## α-Al2O3 (R-3c), Nb on Al's site, net spin 0 μB at charge +2 and 1 μB at charge +1
DD-r²SCAN results
(2+/+) thermodynamic transition level above the valence band edge: 4.41 eV
(2+/+) thermodynamic transition level below the conduction band edge: 5.74 eV

## CpIr(CO)2/purge/NH₃/purge sequence for thermal Ir ALD on Ir(100), doses: 10 Pa for 2 s then 100 Pa for 10 s, with 5 s purges
a mean-field microkinetic model on RPBE//rev-vdW-DF2 (worse than guessing on published processes) results
remark: this model missed its lab check; the precursor already loosens a ligand as it lands; the model has no sink for the precursor's carbon, so any that stays limits growth; no growth of Ir, with solid C favoured; that may be false, as this functional puts deposition too far uphill; not yet steady
net Ir gain per ALD cycle at a substrate temperature of 300 °C: 0.0060 atoms/nm²

## one He atom on free-standing monolayer 1H-WS2 with a vacancy of one W and three of its S neighbours (cut from the upper face)
HSE06-D3(BJ) on r²SCAN+rVV10 geometries results
remark: r2SCAN+rVV10 missed its lab check on the few such cases measured; the defect has reconstructed, with an atom moved to another site
energy of the upper-side physisorbed state relative to the separated gas and sheet, negative if bound: -0.024 eV
adsorption energy (in its physisorption well on the way out below, negative if bound): -0.030 eV

## (CH₃)₂NNH₂* → N(CH₃)₂* + NH₂* on NH/Ru(0001) (NH precoverage = 9.8 nm⁻²), 1.02 nm² of surface per periodic cell
rev-vdW-DF2 results
remark: the layer rearranges into a higher form than its reference, and a lower one may exist
N–N separation in the transition state of the bond undergoing scission: 1.84 Å
abs(ν_imag) at the TS, rigid slab: 408 cm-1
transition-state net Bader charge of the adsorbate: -0.14 e
ZPE(TS) − ZPE(reactant state): -0.05 eV